First-principles data

crystal, space group, case, theory, remark, result
ScInS2, "P63/mmc, #194", -, PBEsol, without LO-TO splitting, highest zone-center phonon frequency 361 cm⁻¹
Ti3MoAl2C2, P3m1, -, HSE06, -, density of states within about 0.2 eV of the Fermi level 0.207 states/eV per atom; shear modulus (Hill average) 136.1 GPa; Young's modulus (Hill average) 321.2 GPa; elastic constant C11 357.3 GPa; elastic constant C12 75.34 GPa; elastic constant C13 81.00 GPa
CoPdSi, "F-43m, #216", same cell size and shape as IrPdSi, LDA+SOC, -, density of states within about 0.2 eV of the Fermi level 0.746 states/eV per atom; largest spin moment on one atom 0.001 μB
Ag3NbS2Se2, "Cmm2, #35", -, vdW-DF3-opt1, doubtful, mean electron effective mass 1.22 electron masses
TiNb3C2N2, P4/mmm, -, HSE06, -, theoretical band gap 0.00 eV
Ba2SrMg, F-43m, -, PBEsol, without LO-TO splitting, highest zone-center phonon frequency 117 cm⁻¹
In3Al2P4Sb, "Imm2, #44", "under uniaxial strain of +1.6% in the [100] direction, other dimensions fixed", SevenNet-0 (machine-learned potential), -, lowest optical phonon at the zone centre (negative if imaginary) 45.15 cm⁻¹
ordered Ag2Te0.5Se0.5, "P21, #4", -, r²SCAN, -, formation energy -0.11 eV per atom
Ba2Rh2Si5Ge, "Amm2, #38", -, MACE-MPA-0 (machine-learned potential), -, formation energy -0.54 eV per atom
AgInSn, I4mm, -, PET-MAD-S 1.6 (machine-learned potential), -, elastic constant C11 72.29 GPa; elastic constant C12 47.36 GPa; elastic constant C13 38.91 GPa; elastic constant C33 65.34 GPa; elastic constant C44 -13.59 GPa
CaCu2SiS4, "I-42m, #121", -, DD-r²SCANH, -, theoretical smallest direct gap 3.469 eV
AsSb3Se4Te2, "Pm, #6", -, PET-OMat-S+D3(BJ) (machine-learned potential), -, volume 27.3 Å³ per atom
Mg3Zn2Se5, I-4m2, -, PBEsol, -, bulk modulus 54 GPa
beta-GaS, P63/mmc, +2.25% uniaxial strain along [0001], rev-vdW-DF2, -, "energy relative to the unstrained cell 0.722 meV/atom; uniaxial stress, positive in tension 0.645 GPa"
In4NP3, "P-4m2, #115", -, r²SCAN, -, formation energy -0.21 eV per atom
AlSiP, "P3m1, #156", "-4.5% (0001) biaxial strain, out-of-plane dimension fixed", PBEsol, -, "energy relative to the unstrained cell 61.68 meV/atom; mean in-plane stress, positive in tension -11.66 GPa"